DFT results

## NiTeF6 in R-3
HSE06 results
calculated E<sub>g</sub>^dir: 4.91 eV
calculated band gap including spin-orbit coupling: 4.73 eV

## ZnNi<sub>2</sub>Nb<sub>2</sub> in P4/mbm
r²SCAN results
4d-projected electron count per Nb site in the occupied bands: 4.5
band center ε_4d − E<sub>F</sub> of occupied Nb states: -2.66 eV
3d-projected electron count per Ni site in the occupied bands: 8.7
band center ε_3d − E<sub>F</sub> of occupied Ni states: -2.77 eV
3d-projected electron count per Zn site in the occupied bands: 9.9
band center ε_3d − E<sub>F</sub> of occupied Zn states: -7.21 eV

## BaGe<sub>2</sub>P<sub>2</sub> in P4<sub>2</sub>mc
r²SCAN + spin-orbit coupling results
spin-splitting energy ΔE (VB): 0.00 meV
conduction-band spin splitting Δ<sub>c</sub>: 6 meV

## NbZr<sub>2</sub>Y<sub>3</sub>N<sub>6</sub> in C2/m
r²SCAN results
L*: 80
colour parameter a*: 5
b* value: 51
C*: 52

## RhLaCa<sub>2</sub> in Cmcm
r²SCAN results
La–Rh nearest-neighbor distance: 2.66 angstrom
Ca–Rh nearest-neighbor distance: 3.11 angstrom

## Hf2Zr3In in Pmc21
r²SCAN results
L*: 80
colour parameter a*: 0.00
b* value: 2
C*: 2

## SnCu<sub>2</sub>Sr in R-3m
r²SCAN results
density of states at the Fermi energy including spin-orbit interaction: 0.27 per eV per atom

## GaFrSe<sub>2</sub> in C2/c
r²SCAN+rVV10 results
electron effective mass in a direction tilted 8 degrees from the perpendicular to the ab plane: 0.36 m0
effective mass m<sub>n</sub>* for electrons 8° away from the a axis: 0.56 m0
electron effective mass m<sub>e</sub>* along the b direction: 3.4 m0

## PdNi<sub>9</sub>Ti<sub>2</sub> in P4/mmm
r²SCAN results
small-sphere absorption in water over the 400–700 nm range: 9.5 μm²/μm³
small-sphere absorption in water over the 700–1350 nm range: 2.8 μm²/μm³

## Zn<sub>2</sub>VO<sub>9</sub>P<sub>2</sub> in I4cm
r²SCAN+U results
θ<sub>CW</sub>: -4.5 K

## NpAl4 in Imma
r²SCAN results
orbital-resolved DOS at E<sub>F</sub> for Np 6d (eV⁻¹ per Np atom): 0.28
orbital-resolved DOS at E<sub>F</sub> for Np 5f (eV⁻¹ per Np atom): 0.39
orbital-resolved DOS at E<sub>F</sub> for Al 3p (eV⁻¹ per Al atom): 0.14

## PuScO<sub>4</sub> in R-3m
r²SCAN+U results
3d-projected electron count per Sc site in the occupied bands: 1.1
Sc 3d-band center vs. VBM (occupied states): -2.96 eV
6d-projected electron count per Pu site in the occupied bands: 1.4
Pu 6d-band center vs. VBM (occupied states): -3.88 eV
5f-projected electron count per Pu site in the occupied bands: 4.7
Pu 5f-band center vs. VBM (occupied states): -1.47 eV

## ZrLi<sub>2</sub>GeTe<sub>4</sub> in P2/m
r²SCAN+rVV10 results
density of states at the Fermi energy including spin-orbit interaction: 0.02 per eV per atom

## NiCa<sub>2</sub>Si<sub>3</sub> in Fmmm
r²SCAN results
reflectance (λ = 450 nm): 35 %
reflectance (λ = 550 nm): 42 %
reflectance (λ = 633 nm): 43 %
reflectance (λ = 650 nm): 43 %

## Ca<sub>5</sub>P<sub>3</sub> in P6<sub>3</sub>/mcm
r²SCAN results
ω<sub>p</sub>: 0.53 eV
rms electron group velocity at E<sub>F</sub>: 2.26 ×10⁵ m/s
λ × ρ<sub>0</sub>: 416 ×10⁻¹⁶ Ω m²
lowest free-carrier plasma energy: 0.37 eV
ω<sub>p</sub>,max: 0.75 eV
product of resistivity and electron mean free path along the most favourable axis: 233 ×10⁻¹⁶ Ω m²

## Fe<sub>2</sub>SrPN in Cmcm
r²SCAN results
3d-projected electron count per Fe site in the occupied bands: 6.6
band center ε_3d − E<sub>F</sub> of occupied Fe states: -3.14 eV
3p-projected electron count per P site in the occupied bands: 4.2
band center ε_3p − E<sub>F</sub> of occupied P states: -4.15 eV
2p-projected electron count per N site in the occupied bands: 4.5
band center ε_2p − E<sub>F</sub> of occupied N states: -3.50 eV

## Cu<sub>2</sub>MgSr<sub>2</sub> in P4/mbm
r²SCAN results
shortest Cu–Cu distance: 2.45 angstrom
Sr–Cu nearest-neighbor distance: 3.19 angstrom
Mg–Cu nearest-neighbor distance: 3.20 angstrom

## EuSi<sub>6</sub> in Cmcm
r²SCAN results
calculated E<sub>gap</sub>: 0.00 eV

## ZnCaO<sub>2</sub> in Pna2<sub>1</sub>
HSE06 results
calculated E<sub>g</sub>^dir: 3.84 eV
calculated band gap including spin-orbit coupling: 3.84 eV

## Ca4PtZn3 in Pmm2
r²SCAN results
G: 18.9 GPa
tensile modulus: 49.0 GPa
Poisson's coefficient ν: 0.30
mass per unit volume: 4.54 g/cm³
hydrostatic bulk modulus: 39.8 GPa
A<sub>U</sub>: 0.43

## CrNa<sub>5</sub>Br<sub>8</sub> in Cmmm
HSE06 results
calculated E<sub>g</sub>^dir: 3.39 eV

## FeMgF<sub>5</sub> in C2/c
r²SCAN+U results
formation energy relative to the convex hull: 61 meV/atom
mass per unit volume: 3.38 g/cm³

## HgZnO2 in I-42d
r²SCAN results
N(E<sub>F</sub>): 0.017 per eV per atom

## BaCuP2 in P2/m
r²SCAN results
reflectance (λ = 450 nm): 32 %
reflectance (λ = 550 nm): 30 %
reflectance (λ = 633 nm): 32 %
reflectance (λ = 650 nm): 32 %

## ScY in Pnma
r²SCAN results
net magnetic moment μ: 0.68 μB/atom

## Rb2AgHg2Cl8 in C2/m
r²SCAN+rVV10 results
average electron effective mass: 4.70 m0

## AgIr<sub>3</sub>Sr<sub>2</sub>Ge<sub>4</sub> in P-4m2
r²SCAN results
ω<sub>p</sub>: 3.83 eV
rms electron group velocity at E<sub>F</sub>: 4.39 ×10⁵ m/s
λ × ρ<sub>0</sub>: 15.8 ×10⁻¹⁶ Ω m²
lowest free-carrier plasma energy: 2.55 eV
ω<sub>p</sub>,max: 4.34 eV
product of resistivity and electron mean free path along the most favourable axis: 12.6 ×10⁻¹⁶ Ω m²

## Pu<sub>3</sub>PdK<sub>4</sub>O<sub>12</sub> in Im-3m
r²SCAN+U results
principal EFG component V<sub>zz</sub> at the K site: 0.052 ×10²¹ V/m²
η of the EFG at K: 0.84
size of the K NMR quadrupolar coupling C<sub>Q</sub>: 0.076 MHz
maximum potassium nuclear quadrupole resonance (NQR) frequency: 0.042 MHz

## GaCo<sub>2</sub>Ca<sub>2</sub>C in Immm
r²SCAN results
remark: metallic, and in good metals electrons carry most of the heat
Pugh's ratio B/G: 2.13
longitudinal sound velocity: 5.41 km/s
S-wave velocity V<sub>S</sub>: 2.91 km/s
Debye-averaged speed of sound: 3.25 km/s
Debye temperature: 370 K
minimum phonon thermal conductivity: 0.92 W/m-K

## Cu<sub>5</sub>P in Cmmm
r²SCAN results
G: 50.8 GPa
tensile modulus: 137 GPa
Poisson's coefficient ν: 0.35
mass per unit volume: 8.29 g/cm³
hydrostatic bulk modulus: 155 GPa
A<sub>U</sub>: 0.34

## SnSc<sub>2</sub>Rb<sub>2</sub>S<sub>6</sub> in C2/m
r²SCAN+rVV10 results
3p-projected electron count per S site in the occupied bands: 4.9
S 3p-band center vs. VBM (occupied states): -1.70 eV

## Pt<sub>7</sub>InGe<sub>2</sub>Bi<sub>2</sub> in I4/mmm
r²SCAN results
interband imaginary permittivity ε″ at 3 eV: 12
interband imaginary permittivity ε″ at 5 eV: 5.9